First-principles data

According to PBE+D3(BJ), an atomically thin sheet of SSeW (R3m) (1-layer-thick film) has a harmonic mean of the directional hole effective masses of 0.469 mₑ.

At the PBE level, ordered Ta0.5Nb0.5N(010) (Imm2) (5.7 Å thick film) shows an electron work function of 4.80 eV.